Calculations on the (001) surface plane of Cu2LiKCl4 (space group I222) (slab thickness = 16.0 Å) with r2SCAN meta-GGA yield a computed band gap of 2.62 eV.
With HISS, we obtain for SnCr6Si (space group Pm-3) a computed band gap of 0.00 eV.
Calculations on the (010) surface of RhPd5 (space group Cmmm) (5.8 Å film) with HSE06 hybrid DFT yield a computed band gap of 0.00 eV.
Calculations on Al3ZnSc3Ge2 (space group P-62m) with DFT-LDA yield a computed band gap of 0.00 eV.
When bulk CeO2 (Fm-3m) is measured, the band gap is 3.19 eV. With HSE06 hybrid DFT, we obtain for the (111) surface plane of ceria (CeO2) (slab thickness = 15.6 Å) a computed band gap of 3.57 eV.
Experiment gives Fe3Si (Fm-3m) a band gap of 0 eV (metallic, no gap). With PBEsol+DMFT, we obtain for Fe3Si (space group Fm-3m) a computed band gap of 0.00 eV.
Calculations on the (100) surface plane of B2NP (space group P-4m2) (slab thickness = 10.1 Å) with HSE06 hybrid DFT yield a computed band gap of 0.75 eV.
Calculations on Au2PdHf (space group Pmmn) with HISS yield a computed band gap of 0.00 eV.
Calculations on InSrP (space group Pnma) with SCAN+rVV10 yield a computed band gap of 0.00 eV.
Calculations on the (100) surface plane of Co2HfB2 (space group I4/mmm) (slab thickness = 5.1 Å) with DFT-LDA yield a computed band gap of 0.00 eV.
Calculations on In5CP2N2 (space group C2/m) with DFT (PBEsol) yield a computed band gap of 0.00 eV.
Calculations on MoNbS4 (space group Cm) with r²SCAN+D3(BJ) yield a computed band gap of 0.00 eV.
Calculations on the (010) surface plane of HgTl2Se2 (space group Pbam) (slab thickness = 11.4 Å) with HISS yield a computed band gap of 1.67 eV.
Calculations on a (10-10)-oriented film of CoTiGe (thickness ≈ 10 Å, indices referred to the ordered cell, Mo substituted for the outermost Co) with HSE06 hybrid DFT yield a computed band gap of 0.00 eV.
Calculations on the (100) surface plane of CoHfSi3 (space group Cmmm) (slab thickness = 5.7 Å) with r²SCAN+rVV10 yield a computed band gap of 0.00 eV.
With HSE06 hybrid DFT, we obtain for the (110) surface plane of FeNi (space group I4_1/amd) (slab thickness = 9.9 Å) a computed band gap of 0.00 eV.
With PBEsol+SOC, we obtain for Rh3Ta (space group R-3m) a computed band gap of 0.00 eV.
Calculations on the (100) surface of Hf2Zn (space group I4/mmm) (11.2 Å film) with r²SCAN+SOC yield a computed band gap of 0.00 eV.
With HSE06 hybrid DFT, we obtain for NbHf5C3 (space group P31m) a computed band gap of 0.00 eV.
Calculations on the (110) surface plane of InAu3Pd (space group Cmcm) (slab thickness = 8.0 Å) with HSE06 hybrid DFT yield a computed band gap of 0.00 eV.
Calculations on the (100) surface plane of Ac2MgO4 (space group I4/mmm) (slab thickness = 7.9 Å) with r²SCAN+D4 yield a computed band gap of 2.93 eV.
Calculations on the (10-10) surface plane of Ni3Ti3Ge2Si (space group P-62m) (slab thickness = 16.0 Å) with r2SCAN meta-GGA yield a computed band gap of 0.00 eV.
With HSE12s, we obtain for the (001) surface of SiSn (space group Fmmm) (5.5 Å film, hydrogen-capped) a computed band gap of 1.37 eV.
With HSE06 hybrid DFT, we obtain for the (010) surface plane of Ni3TlO6 (space group C2/m) (slab thickness = 8.4 Å) a computed band gap of 1.38 eV.